Calculations on Mg$_{4}$Pd$_{3}$Cu [Cmmm, #65] with r²SCAN yield a density ρ of 6.378 g/cm^3, an average distance from each atom to its closest neighbor of 2.724 angstrom, a length of lattice vector a of 6.242 angstrom, a b-axis lattice constant of 12.56 angstrom and a cell length c of 6.374 angstrom.
Calculations on Mo$_{8}$Zn [I4/mmm, #139] with PBEsol yield a density ρ of 10.12 g/cm^3, an average distance from each atom to its closest neighbor of 2.677 angstrom, a length of lattice vector a of 9.356 angstrom, a cell length c of 3.123 angstrom and an average of the 14 shortest interatomic distances from the Mo site of 2.881 angstrom.
With r²SCAN, we obtain for Sn2Pb3STe4 [C2/m] a density ρ of 7.244 g/cm^3, an average distance from each atom to its closest neighbor of 3.112 angstrom, a length of lattice vector a of 14.92 angstrom, a b-axis lattice constant of 4.496 angstrom, a cell length c of 10.99 angstrom and an angle between the a and c axes of the conventional cell of 119.4 °.
With HSE06+D3, we obtain for carbon diselenide [Pa-3, #205] a density ρ of 2.726 g/cm^3, an average distance from each atom to its closest neighbor of 1.687 angstrom, a length of lattice vector a of 7.453 angstrom and a minimum nearest-neighbour distance for C of 1.687 angstrom.
With r²SCAN, we obtain for TiMo2Si3C6 [P3m1] a density ρ of 4.740 g/cm^3, an average distance from each atom to its closest neighbor of 1.934 angstrom, a length of lattice vector a of 3.153 angstrom, a cell length c of 16.12 angstrom and an average of the 4 shortest interatomic distances from the Ti site of 2.007 angstrom.
Calculations on Ag$_{2}$Zn$_{5}$Al [Pbam, #55] with r²SCAN yield a density ρ of 7.778 g/cm^3, an average distance from each atom to its closest neighbor of 2.696 angstrom, a length of lattice vector a of 5.806 angstrom, a b-axis lattice constant of 10.79 angstrom, a cell length c of 3.881 angstrom and a minimum nearest-neighbour distance for Ag of 2.695 angstrom.
Calculations on Cu$_{2}$BiAlSe$_{4}$ [I-42m, #121] with HSE06 yield a density ρ of 5.669 g/cm^3, an average distance from each atom to its closest neighbor of 2.472 angstrom, a length of lattice vector a of 5.936 angstrom, a cell length c of 11.29 angstrom and an average of the 4 shortest interatomic distances from the Al site of 2.403 angstrom.
With r²SCAN, we obtain for LaMnPdSb2 [P4/nmm] a density ρ of 7.580 g/cm^3, an average distance from each atom to its closest neighbor of 2.799 angstrom, a length of lattice vector a of 4.886 angstrom, a cell length c of 9.982 angstrom and an average of the 5 shortest interatomic distances from the Mn site of 2.664 angstrom.
With r²SCAN, we obtain for La2NiAlO6 [R-3] a density ρ of 6.856 g/cm^3, an average distance from each atom to its closest neighbor of 2.018 angstrom, a length of lattice vector a of 5.419 angstrom, a cell length c of 13.13 angstrom and an average of the 6 shortest interatomic distances from the Ni site of 1.949 angstrom.
With r²SCAN, we obtain for Zr2Cu [I4/mmm] a density ρ of 7.047 g/cm^3, an average distance from each atom to its closest neighbor of 2.854 angstrom, a length of lattice vector a of 3.220 angstrom, a cell length c of 11.18 angstrom and an average of the 12 shortest interatomic distances from the Cu site of 2.976 angstrom. As measured, Zr2Cu (I4/mmm) has a = 3.22, c = 11.183 Å (C11b).
Calculations on In$_{5}$NP$_{2}$As$_{2}$ [R3m, #160] with r²SCAN yield a density ρ of 5.385 g/cm^3, an average distance from each atom to its closest neighbor of 2.461 angstrom, a length of lattice vector a of 4.111 angstrom, a cell length c of 50.56 angstrom and a mean first-shell distance ⟨R⟩ for the In site of 2.515 angstrom.
Calculations on CdMnO$_{3}$ [I4/mcm, #140] with r²SCAN (remark: not the ground state) yield a density ρ of 6.961 g/cm^3, an average distance from each atom to its closest neighbor of 1.985 angstrom, a length of lattice vector a of 5.209 angstrom, a cell length c of 7.573 angstrom and an average of the 6 shortest interatomic distances from the Mn site of 1.902 angstrom.
Calculations on Rh$_{5}$CuAl$_{6}$ [Cmmm, #65] with r²SCAN yield a density ρ of 7.760 g/cm^3, an average distance from each atom to its closest neighbor of 2.570 angstrom, a length of lattice vector a of 4.231 angstrom, a b-axis lattice constant of 12.70 angstrom, a cell length c of 5.894 angstrom and an average of the 14 shortest interatomic distances from the Cu site of 2.744 angstrom.
Calculations on CsInSe [P4/nmm, #129] with HSE06 yield a density ρ of 4.657 g/cm^3, an average distance from each atom to its closest neighbor of 3.397 angstrom, a length of lattice vector a of 5.182 angstrom, a cell length c of 8.676 angstrom and an average of the 12 shortest interatomic distances from the In site of 3.634 angstrom.
Calculations on BaBi$_{2}$S$_{6}$ [P-31m, #162] with r²SCAN yield a density ρ of 4.571 g/cm^3, an average distance from each atom to its closest neighbor of 2.686 angstrom, a length of lattice vector a of 6.728 angstrom, a cell length c of 6.929 angstrom and an average of the 2 shortest interatomic distances from the S site of 2.623 angstrom.
With r2SCAN+rVV10, we obtain for FePS$_{4}$ [C2/m, #12] a density ρ of 3.431 g/cm^3, an average distance from each atom to its closest neighbor of 2.244 angstrom, a length of lattice vector a of 11.49 angstrom, a b-axis lattice constant of 3.219 angstrom, a cell length c of 5.711 angstrom and an angle between the a and c axes of the conventional cell of 99.84 °.
With HSE06, we obtain for CaZrPb$_{2}$O$_{6}$ [F-43m, #216] a density ρ of 7.402 g/cm^3, an average distance from each atom to its closest neighbor of 2.236 angstrom, a length of lattice vector a of 8.320 angstrom and an average of the 6 shortest interatomic distances from the Zr site of 2.054 angstrom.
Calculations on Zn3Bi2S2Cl8 [C2/m] with r2SCAN+D3(BJ) yield a density ρ of 4.505 g/cm^3, an average distance from each atom to its closest neighbor of 2.535 angstrom, a length of lattice vector a of 12.35 angstrom, a b-axis lattice constant of 7.204 angstrom, a cell length c of 8.985 angstrom and an angle between the a and c axes of the conventional cell of 117.5 °.
Calculations on SrRu$_{2}$Se$_{6}$ [P-31m, #162] with r²SCAN yield a density ρ of 6.169 g/cm^3, an average distance from each atom to its closest neighbor of 2.560 angstrom, a length of lattice vector a of 6.913 angstrom, a cell length c of 4.966 angstrom and an average of the 2 shortest interatomic distances from the Se site of 2.508 angstrom.
With HSE06, we obtain for Cd$_{2}$SeS [Pmc2$_{1}$, #26] a density ρ of 5.117 g/cm^3, an average distance from each atom to its closest neighbor of 2.580 angstrom, a length of lattice vector a of 4.258 angstrom, a b-axis lattice constant of 7.380 angstrom, a cell length c of 6.935 angstrom and an average of the 4 shortest interatomic distances from the Cd site of 2.607 angstrom.
Calculations on WCo$_{2}$Al$_{3}$ [P4/mmm, #123] with r²SCAN yield a density ρ of 8.432 g/cm^3, an average distance from each atom to its closest neighbor of 2.486 angstrom, a length of lattice vector a of 2.770 angstrom and an average of the 12 shortest interatomic distances from the W site of 2.797 angstrom.
Calculations on NbMo$_{3}$S$_{7}$Se [P3m1, #156] with r2SCAN+D3(BJ) yield a density ρ of 5.101 g/cm^3, an average distance from each atom to its closest neighbor of 2.429 angstrom, a length of lattice vector a of 3.226 angstrom, a cell length c of 24.71 angstrom and an average of the 6 shortest interatomic distances from the Nb site of 2.448 angstrom.
Calculations on CH$_{4}$N$_{2}$Se [P4/nmm, #129] with r2SCAN+D3(BJ) yield a density ρ of 2.173 g/cm^3, an average distance from each atom to its closest neighbor of 1.162 angstrom, a length of lattice vector a of 5.496 angstrom, a cell length c of 6.225 angstrom and a mean first-shell distance ⟨R⟩ for the Se site of 1.756 angstrom.
Calculations on Y$_{2}$Zr$_{2}$BiSb [I4mm, #107] with r²SCAN yield a density ρ of 7.361 g/cm^3 and an average distance from each atom to its closest neighbor of 3.093 angstrom.
Calculations on FrKGaAgCl6 [F-43m] with HSE06 yield a density ρ of 3.967 g/cm^3, an average distance from each atom to its closest neighbor of 2.677 angstrom, a length of lattice vector a of 10.30 angstrom and an average of the 6 shortest interatomic distances from the Ga site of 2.389 angstrom.
With PBEsol, we obtain for LiTaPt2 [P4/mmm] a density ρ of 16.87 g/cm^3, an average distance from each atom to its closest neighbor of 2.620 angstrom, a length of lattice vector a of 2.869 angstrom and an average of the 12 shortest interatomic distances from the Ta site of 2.798 angstrom.
With HSE06, we obtain for KTaO3 [Pm-3m] (+1% biaxial strain in the (110) plane) a density ρ of 6.924 g/cm^3, an average distance from each atom to its closest neighbor of 2.162 angstrom, a shortest Ta–neighbor distance in the first coordination shell of 1.998 angstrom, a maximum distance from Ta to its first-shell neighbors of 2.014 angstrom and a strain along the (110) plane normal of -0.646 %. In the lab, unstrained KTaO3 (cubic perovskite, Pm-3m) shows a density of 7.012 g/cm³.
With r2SCAN+D3(BJ), we obtain for Sb$_{3}$SeS [Cmcm, #63] a density ρ of 5.909 g/cm^3, an average distance from each atom to its closest neighbor of 2.744 angstrom, a length of lattice vector a of 5.378 angstrom, a b-axis lattice constant of 18.40 angstrom, a cell length c of 5.411 angstrom and a mean first-shell distance ⟨R⟩ for the Sb site of 3.277 angstrom.
With PBEsol, we obtain for Li$_{2}$CdSiTe$_{4}$ [I-42m, #121] a density ρ of 4.645 g/cm^3, an average distance from each atom to its closest neighbor of 2.606 angstrom, a length of lattice vector a of 6.165 angstrom, a cell length c of 12.51 angstrom and an average of the 4 shortest interatomic distances from the Li site of 2.691 angstrom.
With r²SCAN, we obtain for Ni$_{2}$AgS$_{4}$ [Fd-3m, #227] a density ρ of 4.967 g/cm^3, an average distance from each atom to its closest neighbor of 2.313 angstrom, a length of lattice vector a of 9.815 angstrom and an average of the 6 shortest interatomic distances from the Ni site of 2.295 angstrom.
Calculations on IrPdSi [P4/nmm, #129] with r²SCAN yield a density ρ of 12.78 g/cm^3, an average distance from each atom to its closest neighbor of 2.348 angstrom, a length of lattice vector a of 3.691 angstrom, a cell length c of 6.235 angstrom and an average of the 12 shortest interatomic distances from the Pd site of 2.679 angstrom.
With r²SCAN, we obtain for Nb$_{3}$Al$_{4}$ [I4/mmm, #139] a density ρ of 5.444 g/cm^3, an average distance from each atom to its closest neighbor of 2.755 angstrom, a length of lattice vector a of 3.292 angstrom, a cell length c of 21.77 angstrom and a mean first-shell distance ⟨R⟩ for the Nb site of 2.816 angstrom.